{"compound": "(001) SnF4", "system": "reaction Sn(OH)2* + F* + H2O(g) → Sn(OH)3* + HF(g) at a top Sn atom (originally bonded to 6 F), lateral cell area of 1.65 nm²", "method": "RPBE//r²SCAN+rVV10", "remark": "not checked against measurements", "reaction energy of the ligand's uptake [eV]": -0.12}
{"compound": "GaF3(01-12) at its fivefold site", "system": "reaction Ga(OH)2* + F* + H2O(g) → Ga(OH)3* + HF(g) at a top Ga atom (originally bonded to 5 F), lateral cell area of 2.01 nm²", "method": "r²SCAN+rVV10", "remark": "not checked against measurements", "reaction energy of the ligand's uptake [eV]": 0.09}
{"compound": "(10-14) MnCl2", "system": "reaction Mn* + Cl* + HNMe2(g) → Mn(NMe2)* + HCl(g) at a top Mn atom (originally bonded to 5 Cl), lateral cell area of 1.58 nm²", "method": "r²SCAN+rVV10", "remark": "not checked against measurements", "reaction energy of the ligand's uptake [eV]": 1.00}
{"compound": "surface site with coordination number 5 on α-AlF3(01-12)", "system": "reaction Al(CF3COO)* + F* + CF3COOH(g) → Al(CF3COO)2* + HF(g) at a top Al atom (originally bonded to 5 F), lateral cell area of 1.92 nm²", "method": "HSE06-D3(BJ)//r²SCAN+rVV10", "remark": "not checked against measurements; a state may be metastable", "reaction energy of the ligand's uptake [eV]": 0.52}
{"compound": "ZrF4 (β polymorph), (-111) surface", "system": "reaction ZrBr3* + F* + HBr(g) → ZrBr4* + HF(g) at a top Zr atom (originally bonded to 6 F), lateral cell area of 1.80 nm²", "method": "rev-vdW-DF2//r²SCAN+rVV10", "remark": "not checked against measurements; a state may be metastable", "reaction energy of the ligand's uptake [eV]": 0.94}
{"compound": "(100) HfF4", "system": "reaction Hf(CH3COO)3* + F* + CH3COOH(g) → Hf(CH3COO)4* + HF(g) at a top Hf atom (originally bonded to 6 F), lateral cell area of 1.52 nm²", "method": "ωB97M-V//r²SCAN+rVV10", "remark": "not checked against measurements; a state may be metastable", "reaction energy of the ligand's uptake [eV]": 0.84}
{"compound": "m-ZrO2(-111) fluorinated to 18.0 F per nm²", "system": "reaction Zr* + F* + H2O(g) → Zr(OH)* + HF(g) at a top Zr atom (originally bonded to 6 F; already out on the surface, 6.4 Å from its lattice site), restructured surface, 1.33 nm² supercell", "method": "RPBE//r²SCAN+rVV10", "remark": "not checked against measurements; includes a rearrangement of the surface; the surface has many rebuilt forms, and lower ones may exist; the surface is metastable, as it has a lower form", "reaction energy of the ligand's uptake [eV]": 2.36}